Computed values

Crystal & Space group & Functional & Result \\
\hline
CdHgZnSe3 & C222 & PET-OMat-S (machine-learned potential) & arithmetic mean of the Voigt and Reuss shear moduli 18.20 GPa; isotropic Young's modulus in the Voigt–Reuss–Hill (VRH) scheme 48.34 GPa; highest Γ-point phonon frequency of the simulation cell 192.9 cm⁻¹; relative energy E_rel (reference: Imm2 ordering) 0.003 meV/atom; Poisson's ratio (Voigt–Reuss–Hill average) 0.328; speed of sound (longitudinal, polycrystalline) 3.417 km/s \\
Al3AsSb2 & #156 & PET-OMat-S (machine-learned potential) & arithmetic mean of the Voigt and Reuss shear moduli 30.16 GPa; isotropic Young's modulus in the Voigt–Reuss–Hill (VRH) scheme 76.09 GPa; elastic stiffness constant C11 95.95 GPa; elastic stiffness constant C12 36.51 GPa; elastic stiffness constant C13 25.03 GPa; elastic stiffness constant C33 113.6 GPa \\
AsGa2Sb & #115 & PET-OMat-S (machine-learned potential) & arithmetic mean of the Voigt and Reuss shear moduli 31.63 GPa; isotropic Young's modulus in the Voigt–Reuss–Hill (VRH) scheme 78.42 GPa; elastic stiffness constant C11 98.39 GPa; elastic stiffness constant C12 18.18 GPa; elastic stiffness constant C13 35.48 GPa; elastic stiffness constant C33 76.93 GPa \\
Cd3S8Zn5 & #156 & Stillinger-Weber (force field) & arithmetic mean of the Voigt and Reuss shear moduli 35.12 GPa; isotropic Young's modulus in the Voigt–Reuss–Hill (VRH) scheme 92.20 GPa; elastic stiffness constant C11 138.8 GPa; elastic stiffness constant C12 56.57 GPa; elastic stiffness constant C13 53.81 GPa; elastic stiffness constant C33 132.1 GPa \\